First-principles data

Q: What does r2SCAN+U give for Li₂FeO₃ (Cmc2₁, No. 36)?
A: The largest site-resolved magnetic moment is 3.10 Bohr magnetons, the saturation magnetic polarisation Js is 0.00 T and the lowest energy among non-FM spin configurations, referenced to FM is -111 meV per magnetic atom.